Calculated properties

r²SCAN gives grain boundary diffusion of Si in bcc Mo along the Σ3(112)[11̄0] symmetric tilt boundary (remark: this method missed its lab check) a diffusion barrier of the Si_MoV_Mo pair along [11̄0] of 1.48 eV, a diffusion barrier of the Si_MoV_Mo pair along [111̄] of 1.39 eV, an Em(Si_i) along [11̄0], interstitial or interstitialcy of 1.31 eV and an Em(Si_i) along [111̄], interstitial or interstitialcy of 1.35 eV.